First-principles data

We ran HSE on Sr3SnH2 (space group #63) and found that its formation enthalpy is -0.65 eV atom⁻¹.

When MgHf15Si16 (space group Cm) is calculated with r²SCAN, the formation enthalpy is -0.78 eV atom⁻¹.

We ran r²SCAN+rVV10 on Cd4Te6O13Cl6 (space group #2) and found that its formation enthalpy is -1.26 eV atom⁻¹.

We ran r²SCAN on Ti3SnC2 MAX phase (space group #194) and found that its formation enthalpy is -0.89 eV atom⁻¹.

We ran r²SCAN+rVV10 on InAl2N3 (space group #186) and found that its formation enthalpy is -1.06 eV atom⁻¹.

We ran r²SCAN on NZP-type KZr2(AsO4)3 and found that its formation enthalpy is -2.29 eV atom⁻¹.

When GdNiBi (space group #216) is calculated with r²SCAN, the formation enthalpy is -0.72 eV atom⁻¹.

We ran r²SCAN on K3V5O14 (space group #157) and found that its formation enthalpy is -2.54 eV atom⁻¹.

We ran r²SCAN+U on HfMoO4 (space group #12) and found that its formation enthalpy is -2.92 eV atom⁻¹.

When BaFe4O7 (space group #176) is calculated with r²SCAN, the formation enthalpy is -1.98 eV atom⁻¹.

We ran r²SCAN on Hf3ZrO (space group #146) and found that its formation enthalpy is -1.20 eV atom⁻¹.

We ran r²SCAN+rVV10 on DySbTe2Se (space group #160) and found that its formation enthalpy is -1.04 eV atom⁻¹.